First-principles data

rhombohedral Sb ((10-10) plane strained biaxially by -1%) was studied in PET-OMAD-S (machine-learned potential), where its E_strain equals 1.260 meV per atom and its direction-averaged in-plane stress σ_ip (positive for tension) equals -0.683 GPa.
cubic perovskite CsHgF3 (Pm-3m, #221) was studied in LDA+SOC, where its m_e* equals 0.31 mₑ.
AlB2-type MgB2 (P6/mmm) (-0.5% uniaxial strain along [11-20]) was studied in PBEsol, where its c-axis length equals 3.507 angstrom, its calculated density equals 2.691 g/cm3, its mean nearest-neighbor separation equals 2.003 angstrom, its shortest center-to-vertex distance in the B coordination polyhedron equals 1.763 angstrom, its distance from boron to the furthest atom in its first coordination sphere equals 1.766 angstrom and its mean lateral strain ε_lat equals 0.068 %. Experiment gives unstrained MgB2 (P6/mmm) a = 3.087, c = 3.524 Å (polycrystal). Experiment gives unstrained MgB2 (hexagonal, P6/mmm) a density of 2.63 g/cm³ (theoretical density).
hawleyite (CdS) ((110) plane strained biaxially by +1.5%) was studied in HSE06@PBE, where its calculated direct band gap equals 1.918 eV. Measurements on unstrained CdS (cubic, F-43m) find a band gap of 2.41 eV.